Cl-terminated Si(100)-(2×1) (one Cl per dimer atom) vs. a-SiO2 (4.1 OH/nm²), initial uptake of bis(cyclopentadienyl)ruthenium with no inhibitor, precursor at 10 Pa / transition-state theory on rev-vdW-DF2//r2SCAN+rVV10 (no better than guessing on published processes) (remark: this method missed its lab check on sticking probabilities; first steps on ideal surfaces, not a film's selectivity; one patch of a glass that a learned potential made; the limits are for a further step that takes 1 s or no time; the slab has a lower form; this approach missed its lab check on selectivity; uptake on Cl-terminated Si may be too high) / lower bound on log10 of the ratio of the uptake rate on Cl-terminated Si to that on SiO2 at 150 °C -32.7 / lower bound on log10 of the ratio of the uptake rate on Cl-terminated Si to that on SiO2 at 250 °C -27.5 / lower bound on log10 of the ratio of the uptake rate on Cl-terminated Si to that on SiO2 at 350 °C -24.2 / upper-bound log10 relative uptake rate on Cl-passivated Si with respect to SiO2 at 150 °C -24.3 / upper-bound log10 relative uptake rate on Cl-passivated Si with respect to SiO2 at 250 °C -20.7 / upper-bound log10 relative uptake rate on Cl-passivated Si with respect to SiO2 at 350 °C -18.2
bare Cu(111), reaction C3H7O* + H2O → iPrOH + OH* at a full inhibitor layer of isopropanol (bound by iPrOH → C3H7O* + ½ H2; 3.4 per nm²), 1.48 nm² cell, gas at 10 Pa / transition-state theory on rev-vdW-DF2//r2SCAN+rVV10 (remark: r2SCAN+rVV10 missed its lab check on layers' densities and losses) / log₁₀ of the net reaction rate per surface site (s⁻¹) at 150 °C, side reactions ignored 1.0 / log₁₀ of the net reaction rate per surface site (s⁻¹) at 250 °C, side reactions ignored 2.0 / log₁₀ of the net reaction rate per surface site (s⁻¹) at 350 °C, side reactions ignored 2.5 / log₁₀ of the net reaction rate per surface site (s⁻¹) at 450 °C, side reactions ignored 2.6
bare (0001) face of ruthenium, reaction Ru(acac)3 → C15H20O6Ru* + H* (by C-H scission; Ru(acac)3 = tris(acetylacetonato)ruthenium) at a full inhibitor layer of acetic acid (bound by AcOH → C2H3O2* + ½ H2; 7.6 per nm²), less one molecule per cell,, 1.57 nm² cell / rev-vdW-DF2//r2SCAN+rVV10 (remark: not checked against measurements) / transition-state energy referenced to the reactants at infinite separation 0.58 eV / surface reaction barrier starting from the adsorbed state 1.51 eV / transition-state energy difference between the inhibited and uninhibited surfaces (inhibited − uninhibited, each at its best site) 3.47 eV / reaction energy from the separated reactants to the adsorbed products 0.16 eV
bare (110) face of tungsten, reaction MoOF4 → MoF4* + O* at a full inhibitor layer of butanethiol (bound by BuSH → C4H9S* + ½ H2; 6.1 per nm²), 1.48 nm² cell / rev-vdW-DF2//r2SCAN+rVV10 (remark: not checked against measurements; the inhibitors move aside, over an unknown barrier) / reaction energy from the separated reactants to the adsorbed products -1.53 eV
amorphous InGaZnO4 film surface with an areal OH density of 6.9/nm², reaction O-H* + HfCp(NMe2)3 → O-Hf(NMe2)3* + CpH (HfCp(NMe2)3 = (cyclopentadienyl)tris(dimethylamido)hafnium), 1.16 nm² cell / optB88-vdW//r2SCAN+rVV10 (remark: not checked against measurements; one patch of a glass that a learned potential made; the slab has a lower form) / reaction energy from the separated reactants to the adsorbed products -2.50 eV / reaction energy between isolated reactants and isolated products -2.09 eV / ΔE_rxn (separated reactants → separated products, surface annealed) -2.37 eV / desorption energy of the gaseous by-product 0.40 eV
OH-terminated disordered RuO2 layer on Ru(0001) at 3.8 OH/nm², modelling native ruthenium oxide, HfCl4 adsorbed on a full inhibitor layer of butanethiol (bound by BuSH + OH* → C4H9S* + H2O; 3.8 per nm²), less one molecule per cell,, 1.57 nm² cell / transition-state theory on r2SCAN+rVV10 (remark: not checked against measurements; its electronic state is in doubt; one patch of a glass that a learned potential made; the reference layer relaxed to a lower form; with estimated vibrations) / Arrhenius parameter E_a of molecular desorption at 250 °C 1.67 eV / base-10 logarithm of the Arrhenius A factor for non-dissociative desorption in s⁻¹ at 250 °C 18.7 / log10(k_des/s⁻¹) for molecular desorption at 150 °C -1.1 / log10(k_des/s⁻¹) for molecular desorption at 250 °C 2.7 / log10(k_des/s⁻¹) for molecular desorption at 350 °C 5.2
TiN (100), bare, reaction GaMe3 → GaMe2* + Me* (GaMe3 = trimethylgallium) at a full inhibitor layer of butanethiol (bound by BuSH → C4H9S* + ½ H2; 5.6 per nm²), 1.78 nm² cell, gas at 10 Pa / transition-state theory on r2SCAN+rVV10 (remark: not checked against measurements; from a constrained structure, not a true saddle; its electronic state is in doubt; the final products' energy is unknown; the inhibitors move aside, over an unknown barrier; the reference layer relaxed to a lower form; with estimated vibrations) / log₁₀ of the net reaction rate per surface site (s⁻¹) at 150 °C, side reactions ignored -37.6 / log₁₀ of the net reaction rate per surface site (s⁻¹) at 250 °C, side reactions ignored -30.7 / log₁₀ of the net reaction rate per surface site (s⁻¹) at 350 °C, side reactions ignored -26.0
Si0.5Ge0.5(100), with OH on each dimer's Si and H on its Ge, on alternate sides of the row, reaction O-H* + HfCl4 → O-HfCl3* + HCl, 1.22 nm² cell, gas at 10 Pa / transition-state theory on optB88-vdW//r2SCAN+rVV10 (remark: r2SCAN+rVV10 missed its lab check on sticking probabilities; one random arrangement of the alloy) / Arrhenius activation energy of the reaction from the adsorbed state at 250 °C 0.56 eV / log10 of the forward rate constant from the adsorbed state (s⁻¹) at 250 °C 7.5 / log10 k_r (reverse reaction, k_r in s⁻¹) at 250 °C 9.0 / log10 of the reactive sticking coefficient at 250 °C 0.0
hydroxylated (0001) face of hexagonal La2O3 at an areal OH density of 10.0 nm⁻², reaction O-H* + HfCl4 → O-HfCl3* + HCl at a full inhibitor layer of butanethiol (bound by BuSH + OH* → C4H9S* + H2O; 5.8 per nm²), 1.20 nm² cell / ωB97M-V//r2SCAN+rVV10 (remark: not checked against measurements; other bonds change too; the slab has a lower form; the surface has many forms, and lower ones may exist) / reaction energy between isolated reactants and isolated products 0.87 eV
wurtzite-type CoO(0001) surface with a bridging OH coverage of 5.7 nm⁻² (model of the native oxide of Co), reaction Ru(tmm)(CO)3 → Ru(tmm)(CO)2* + CO (Ru(tmm)(CO)3 = tricarbonyl(trimethylenemethane)ruthenium) at a full inhibitor layer of ethanol (bound by EtOH + OH* → C2H5O* + H2O; 5.7 per nm²), 1.40 nm² cell, gas at 10 Pa / transition-state theory on r2SCAN+rVV10 (remark: not checked against measurements; from a constrained structure, not a true saddle; the final products' energy is unknown; the inhibitors move aside, over an unknown barrier; with estimated vibrations) / log₁₀ of the net reaction rate per surface site (s⁻¹) at 150 °C, side reactions ignored -50.8 / log₁₀ of the net reaction rate per surface site (s⁻¹) at 250 °C, side reactions ignored -41.2 / log₁₀ of the net reaction rate per surface site (s⁻¹) at 350 °C, side reactions ignored -34.7
amorphous MoO3 with 4.1 × 10¹⁴ OH/cm² (model of Mo native oxide), reaction O-[C4H12NSi]* + MoCl5 → O-MoCl4* + [C4H12NSi]Cl at a full inhibitor layer of bis(dimethylamino)dimethylsilane (bound by SiMe2(NMe2)2 + H* → SiC4H12N* + C2H7N; 2.0 per nm²), 1.46 nm² cell, gas at 10 Pa / transition-state theory on r2SCAN+rVV10 (remark: not checked against measurements; a structure isn't fully relaxed; one patch of a glass that a learned potential made; with estimated vibrations) / log₁₀ of the net reaction rate per surface site (s⁻¹) at 250 °C, side reactions ignored -2.0 / log₁₀ of the net reaction rate per surface site (s⁻¹) at 400 °C, side reactions ignored -1.9 / log₁₀ of the net reaction rate per surface site (s⁻¹) at 550 °C, side reactions ignored -1.7
Si3N4 (amorphous, 4.3 F and 4.3 NH per nm² of surface), reaction Ru(PhEt)(Et-chd) → Ru(PhEt)* + Et-chd (Ru(PhEt)(Et-chd) = (1-ethyl-1,4-cyclohexadiene)(ethylbenzene)ruthenium), 1.16 nm² cell, gas at 10 Pa / transition-state theory on HSE06-D3(BJ)//r2SCAN+rVV10 (remark: r2SCAN+rVV10 missed its lab check on sticking probabilities; a higher saddle may lie on the way; a lower path may exist; an approximate top, which may be no true saddle; crowded by its periodic images; its edge-sharing tetrahedra may be unusually reactive; one patch of a glass that a learned potential made; the slab has a lower form) / Arrhenius activation energy of the reaction from the adsorbed state at 250 °C 2.05 eV / log10 of the forward rate constant from the adsorbed state (s⁻¹) at 250 °C -5.9
Si(110) at 1 ML H coverage (one H on every top-layer Si), reaction Si-H* + Hf(MeCp)2Me(OMe) → Si-Me* + HfH(MeCp)2(OMe) (Hf(MeCp)2Me(OMe) = methoxo(methyl)bis(methylcyclopentadienyl)hafnium), 1.25 nm² cell, gas at 10 Pa / transition-state theory on optB88-vdW//r2SCAN+rVV10 (remark: r2SCAN+rVV10 missed its lab check on sticking probabilities; with estimated vibrations) / log10 of the forward rate constant from the adsorbed state (s⁻¹) at 250 °C -8.2
amorphous SiO2 with 4.1 OH per nm², bis(hexafluoroacetylacetonato)copper adsorbed on a full inhibitor layer of (dimethylamino)trimethylsilane (bound by SiMe3(NMe2) + H* → SiC3H9* + C2H7N; 2.8 per nm²), 1.45 nm² cell / transition-state theory on r2SCAN+rVV10 (remark: not checked against measurements; crowded by its periodic images; one patch of a glass that a learned potential made; the slab has a lower form; with estimated vibrations) / Arrhenius parameter E_a of molecular desorption at 250 °C 0.75 eV / base-10 logarithm of the Arrhenius A factor for non-dissociative desorption in s⁻¹ at 250 °C 18.5 / log10(k_des/s⁻¹) for molecular desorption at 150 °C 9.5 / log10(k_des/s⁻¹) for molecular desorption at 250 °C 11.2 / log10(k_des/s⁻¹) for molecular desorption at 350 °C 12.4
amorphous HfO2 film surface with an areal OH density of 6.7/nm², reaction Hf(NMe2)4 → HfC8H24N4(H)* (in which the surface's O-H bond parts, with what it took from the surface in brackets; Hf(NMe2)4 = tetrakis(dimethylamido)hafnium) at a full inhibitor layer of benzotriazole (bound by benzotriazole + OH* → C6H4N3* + H2O; 4.2 per nm²), 1.19 nm² cell / HSE06-D3(BJ)//r2SCAN+rVV10 (remark: not checked against measurements; one patch of a glass that a learned potential made; the inhibitors move aside, over an unknown barrier) / transition-state energy referenced to the reactants at infinite separation 1.69 eV / surface reaction barrier starting from the adsorbed state 2.54 eV
bare (110) face of tantalum, reaction MoCl5 → MoCl4* + Cl* at a full inhibitor layer of aniline (bound by aniline → C6H6N* + ½ H2; 2.4 per nm²), 1.23 nm² cell, gas at 10 Pa / transition-state theory on optB88-vdW//r2SCAN+rVV10 (remark: not checked against measurements; a product has no bond to the surface, and might desorb; the adsorbed precursor is ionized, so this holds only at about one per cell; the product can fall back, so it assumes a further step that takes 1 s; with estimated vibrations) / log₁₀ of the net reaction rate per surface site (s⁻¹) at 250 °C, side reactions ignored 4.0 / log₁₀ of the net reaction rate per surface site (s⁻¹) at 400 °C, side reactions ignored 0.2 / log₁₀ of the net reaction rate per surface site (s⁻¹) at 550 °C, side reactions ignored -2.6